| compound | symmetry | method | remark | maximum zone-center phonon frequency (no LO-TO splitting) [cm⁻¹] |
|---|---|---|---|---|
| Ca2La4Sn2ON | I4/mmm | HSE | without LO-TO splitting | 345 |